Computed values

Crystal & System & Method & Remark & Initial-state O 1s core-level shift (CLS) from the mean O binding energy in the defect-free film [eV] & Initial-state O 1s core-level binding energy shift relative to the same atom in the defect-free structure [eV] \\
\hline
amorphous InGaZnO$_4$ & O atom (neighbours Ga at 1.87 Å (which has 4 O), Zn at 1.90 Å (3 O), Zn at 1.99 Å (4 O), In at 2.36 Å (5 O); 2.94 Å from the defect) at an O vacancy (charge +2; the missing O was bonded to 1 Ga and 2 Zn; nearest metals Zn at 2.6 Å, Zn at 2.8 Å, Zn at 2.9 Å, Ga at 2.9 Å and Ga at 3.5 Å) & r2SCAN & not checked against measurements; a learned potential made the glass; without the cell's charged background, about 0.2 eV higher per unit of positive charge; with the core hole its sign may differ & 0.84 & 0.71 \\